Simulation summary

Calculations on [WO2(O2)(OH)]⁻(aq) (roughly trigonal bipyramidal, singlet, ligand bound by 2 O; ligand, in any protonation state: peroxide) with ωB97M-V/SMD//B3LYP-D4 with 12 explicit outer waters yield a total intrinsic atomic orbital (IAO) charge on the outer waters of -0.18 e.
With ωB97M-V/SMD//B3LYP-D4 with 12 explicit outer waters, we obtain for [TeCl4(H2O)2] dissolved in water (octahedral coordination, spin singlet) a total intrinsic atomic orbital (IAO) charge on the outer waters of 0.18 e.
Calculations on the triply charged cation [Ga(C2H3N3)(H2O)5]³⁺ in water (octahedral, singlet, ligand bound by 1 ring N, protonated at ring N; ligand, in any protonation state: 1,2,3-triazole) with ωB97M-V/SMD//B3LYP-D4 with 12 explicit outer waters yield a total intrinsic atomic orbital (IAO) charge on the outer waters of 0.89 e.
With ωB97M-V/SMD//B3LYP-D4 with 12 explicit outer waters, we obtain for aqueous [Y(HPO4)(H2O)7]⁺ (dodecahedral, singlet, ligand bound by 1 phosphoryl O, protonated at phosphoryl O; ligand, in any protonation state: phosphate) a total intrinsic atomic orbital (IAO) charge on the outer waters of 0.15 e.
With ωB97M-V/SMD//B3LYP-D4 with 12 explicit outer waters, we obtain for [Fe(C2H6NO)(H2O)4]²⁺ in aqueous solution (octahedral, sextet, ligand bound by 1 alcohol O and 1 amine N; ligand, in any protonation state: ethanolamine) a total intrinsic atomic orbital (IAO) charge on the outer waters of 0.49 e.
Calculations on [CeF3(OH)(H2O)2]⁻(aq) (trigonal prismatic, doublet) with ωB97M-V/SMD//B3LYP-D4 with 12 explicit outer waters yield a total intrinsic atomic orbital (IAO) charge on the outer waters of -0.33 e.
Calculations on [Cu(C4H4O5)(H2O)5] dissolved in water (octahedral, doublet, ligand bound by 1 carboxyl O, protonated at alcohol O; ligand, in any protonation state: L-malate) with ωB97M-V/SMD//B3LYP-D4 with 12 explicit outer waters yield a total intrinsic atomic orbital (IAO) charge on the outer waters of 0.00 e.
Calculations on [TaCl(OH)4(H2O)] dissolved in water (octahedral coordination, spin singlet) with ωB97M-V/SMD//B3LYP-D4 with 12 explicit outer waters yield a total intrinsic atomic orbital (IAO) charge on the outer waters of 0.23 e.